Within DFT-PBEsol, TaNb<sub>2</sub>Al in P4/mmm, No. 123 (remark: without LO-TO splitting) is found to have a top zone-centre optical mode of 308 cm^-1.
Ag substituting for Hf (8-fold site) in Hf5Ge3 in P63/mcm (1 in 20) was studied in rSCAN, where its density of electronic states g(E) within roughly 0.4 eV on either side of the Fermi level equals 0.496 states/eV per atom.
The (11-20) surface of Ca2Cu2AsSb in P-6m2 (6.4 Å film) was studied in HSEsol (remark: doubtful: this k-mesh is coarse for a metal), where its ionization potential equals 4.56 eV.
A neutral Ge-on-Pt antisite (next to 12 Pt) in Pt7Ge in Fm-3m (32-atom cell, Pt-rich) was studied in DFT-PBEsol, where its ΔE<sub>f</sub> equals 0.65 eV.
A slab model of the (100) surface of Sc<sub>4</sub>Ga<sub>2</sub>O (film thickness ~8 Å, plane indexed on the ordered lattice, Y replacing the outermost Sc atoms) was studied in DFT-PBEsol, where its mean NN distance equals 2.408 angstrom, its thickness d from the bottommost to the topmost atom equals 7.176 angstrom and its d<sub>NN</sub> between a substituted site and the rest of the film equals 2.144 angstrom.
Within MS-B86bl, the UPTe(100) surface in I4/mmm, No. 139 (8.0-Å-thick slab) (remark: doubtful: it includes the strain energy of another functional's geometry) is found to have an E<sub>surf</sub> of 0.75 J/m2.
ordered In<sub>0.75</sub>Ga<sub>0.25</sub>Sb in Fmm2, No. 42 was studied in DFT-HSE06, where its calculated bandgap equals 0.36 eV.
the Mg<sub>2</sub>Hf<sub>2</sub>Pt<sub>3</sub>(10-11) surface in R-3m, No. 166 (7.8-Å-thick slab) was studied in DFT-PBEsol, where its density of electronic states g(E) within roughly 0.2 eV on either side of the Fermi level equals 0.470 states/eV per atom.
Within DFT-PBEsol, the HfSn<sub>2</sub>SiO<sub>8</sub>(010) surface in Immm, No. 71 (9.8-Å-thick slab) is found to have an E<sub>surf</sub> of 1.01 J/m2.
The (010) surface of Ga5AlP4As2 in Cm (11.7 Å film) was studied in DFT-PBEsol, where its electron affinity (EA) equals 4.31 eV.
Within DFT-HSE06, a neutral Al-on-Ga antisite defect (site 1 of 3) in YGa<sub>6</sub>AlN<sub>8</sub> in P-42m, No. 111 (simulation box of 32 atoms) is found to have a calculated largest spacing between adjacent energy levels near the Fermi level of 3.125 eV and a calculated HOMO-LUMO energy gap ΔE<sub>HL</sub> of 3.125 eV.
Rh2PdSi2 in P4/mbm was studied in HISS, where its density of electronic states g(E) within roughly 0.2 eV on either side of the Fermi level equals 0.278 states/eV per atom.
Within DFT-PBEsol, the (100) surface of La3Pt3Ni in Imm2 (8.1 Å film) is found to have a density of electronic states g(E) within roughly 0.2 eV on either side of the Fermi level of 0.674 states/eV per atom.
Within DFT-r2SCAN, a Ba substitutional on Sr (5-fold site) in Sr<sub>5</sub>O<sub>4</sub> in I4/m, No. 87 (sublattice concentration 1/20) is found to have an energy of substitution of 0.54 eV.
Within DFT-HSE06, a neutral Zn-on-Sn antisite defect (site 2 of 4) in a sheet of MgSn<sub>4</sub>ZnO<sub>6</sub> (simulation box of 36 atoms) (remark: doubtful) is found to have an ionization potential of 5.59 eV.
Sc<sub>3</sub>GaO in Cmcm, No. 63 was studied in HISS, where its density of electronic states g(E) within roughly 0.2 eV on either side of the Fermi level equals 0.485 states/eV per atom.
A 2D sheet of HfSeTe in C2/m, No. 12 (3 ML) was studied in r2SCAN+D3(BJ), where its ionization potential equals 5.04 eV.
Sr<sub>2</sub>In<sub>3</sub>GaO<sub>8</sub> in R-3m, No. 166 was studied in DFT-HSE06, where its calculated bandgap equals 3.28 eV.
SrNiAl<sub>2</sub> in Cmcm, No. 63 was studied in DFT-PBEsol, where its mean atomic volume equals 20.2 Å³ per atom.
A Li substitutional on Ag in AgZn<sub>7</sub>Ga<sub>4</sub> in P-3m1, No. 164 (sublattice concentration 1/4) was studied in DFT-PBEsol, where its density of electronic states g(E) within roughly 0.4 eV on either side of the Fermi level equals 0.278 states/eV per atom.
the NaFeH<sub>3</sub>(11-20) surface in P6<sub>3</sub>/mmc, No. 194 (10.0-Å-thick slab) was studied in DFT-PBEsol, where its net spin moment equals 0.34 Bohr magnetons per atom.
A neutral Zn vacancy (next to 4 Al and 8 Zn) in Zn7Al in C2/m (32-atom cell, Al-rich) was studied in DFT-r2SCAN (remark: doubtful), where its ΔE<sub>f</sub> equals 0.34 eV.
the IrNi<sub>4</sub>Zn<sub>5</sub>(110) surface in P4/mmm, No. 123 (6.2-Å-thick slab) was studied in DFT-PBEsol, where its E<sub>surf</sub> equals 1.84 J/m2.
the rock-salt lead monotelluride(110) surface (13.7-Å-thick slab) was studied in r2SCAN+rVV10 (remark: doubtful: it includes the strain energy of another functional's geometry), where its E<sub>surf</sub> equals 0.43 J/m2.
Within EAM (force field), Co<sub>8</sub>Al<sub>7</sub>W in Fd-3m, No. 227 (dopants far apart) is found to have an energy of the pair relative to the two isolated defects of 0.034 eV.
the Ga<sub>6</sub>P<sub>5</sub>Sb(010) surface in Cm, No. 8 (17.6-Å-thick slab) was studied in r2SCAN+rVV10, where its ionization potential equals 4.92 eV.
Within HISS, the (101) surface of ScHf4Zn5 in P4/mmm (9.6 Å film) (remark: doubtful: it includes the strain energy of another functional's geometry) is found to have an E<sub>surf</sub> of 2.03 J/m2.
Cd<sub>2</sub>HgTe<sub>3</sub> in Cc, No. 9 was studied in PET-OMAD-S (machine-learned potential), where its mean atomic volume equals 34.4 Å³ per atom.
Within DFT-r2SCAN, a neutral B vacancy in HgB2SnO6 in R-3 (40-atom cell) is found to have an average outward movement of the atoms coordinating the defect site of 0.019 angstrom and a largest atomic shift in the host crystal of 0.070 angstrom.
Within DFT-r2SCAN, an I substitutional on Br in Sr<sub>3</sub>AsClBr<sub>2</sub> in P4/mmm, No. 123 (sublattice concentration 1/8) is found to have an energy of substitution of 0.81 eV.
A neutral S-on-Se antisite defect (next to 4 Zn) in HgZn<sub>5</sub>S<sub>4</sub>Se<sub>2</sub> in P1, No. 1 (pure-element reservoirs, 24-atom supercell) was studied in MACE-MPA-0 (machine-learned potential), where its ΔE<sub>f</sub> equals -0.07 eV.
Within DFT-HSE06, Nb<sub>5</sub>Cr<sub>4</sub>Al in P4/mmm, No. 123 is found to have a calculated bandgap of 0.00 eV.